| Crystal | Space group | Case | Method | Calculated lowest direct band-gap energy E_dir [eV] |
|---|---|---|---|---|
| Al₃As₂Sb | P3m1 | (11-20)-oriented surface, 6.3 Å thick | HSE06@PBE | 0.779 |
| antifluorite sodium sulphide | Fm-3m | (1 1 1)-oriented surface, 7.5 Å thick | DFT (PBE) | 2.399 |